Computed values

With HSEsol, we obtain for the (101) surface of Zn2GeTe4 (space group I-42m) (16.0 Å film) a theoretical E_g^dir of 1.733 eV.
With AM05, we obtain for cubic hafnium titanium nitride Hf₃TiN (space group Pm3̄m) an atomic volume of 17.1 A^3/atom.
With r²SCAN, we obtain for rhombohedral intermetallic Ti₇Cr₆ (space group R3̄m) an electronic density of states near the Fermi level (within about 0.4 eV) of 1.167 states/eV per atom.
Calculations on a Ge substitutional on As (GeAs) in tetragonal Ca₃AsClBr₂ (space group P4/mmm) (1/4 substitution) with r2SCAN+rVV10 yield a substitution energy of 2.91 eV.
With WC, we obtain for tetragonal strontium lanthanum ruthenium silicide SrLaRu₂Si₂ (space group P4mm) an electronic density of states near the Fermi level (within about 0.4 eV) of 0.637 states/eV per atom.
With r2SCAN+SOC, we obtain for neutral H at an interstitial site (Hᵢ) in rhombohedral barium silver nitride Ba₆AgN (space group R3̄) (32-atom simulation cell) an electronic density of states near the Fermi level (within about 0.4 eV) of 1.009 states/eV per atom.
Calculations on Bi substituting for Sn in Pb5Sn2Se7 (space group P-1) (1 in 4) with HSE yield a theoretical energy of the lowest unoccupied state relative to the highest occupied state of 0.000 eV.
Calculations on a Si substitutional on Ge (SiGe) in monoclinic Mg₂Ge₂PAs₃ (space group C2) (1/8 substitution) with r2SCAN0 yield a theoretical largest gap near E_F of 2.731 eV and a theoretical energy of the lowest unoccupied state relative to the highest occupied state of 2.731 eV.